DFT results

HSE06 run on (001) Ag₂BaSiSe₄ surface [#121], outermost layer half a plane of Ag, subsurface 2 Se, from the bulk band edges finished: E_vac − E_CBM = 3.83 eV
r²SCAN run on Hf2NiRuSb2 [I-42d], (101) surface, ending in half a plane of HfSb over Ru, HfSb and Ni, from the bulk band edges finished: E_vac − E_CBM = 3.47 eV
HSE06 run on (102) LiRbO surface [#62], outermost layer Li, subsurface Rb, from the bulk band edges finished: E_vac − E_CBM = -0.35 eV
HSE06 run on SbN2F5 [Immm], (010) surface, ending in 2 F over N, from the bulk band edges finished: E_vac − E_CBM = 5.51 eV
HSE06 run on (010) SrRh₂P₄O₁₄ surface [#2], outermost layer half a plane of SrRh, subsurface O, from the bulk band edges finished: E_vac − E_CBM = 1.78 eV
r2SCAN+rVV10 run on (010) C₁₄H₁₈Cu₂N₂O₁₄ surface [#2], outermost layer half a plane of H, subsurface HO (out of HO₂N), CuO (out of CuCHO), O, HO, O (out of HO) and 2 C, from the bulk band edges finished: E_vac − E_CBM = 4.93 eV
r2SCAN+rVV10 run on Al2BiAs [I-42d], (101) surface, ending in half a plane of Al over Bi, from the bulk band edges finished: E_vac − E_CBM = 3.99 eV
HSE06 run on (010) β-zinc oxalate surface, outermost layer 2 O, subsurface C, from the bulk band edges finished: E_vac − E_CBM = 3.88 eV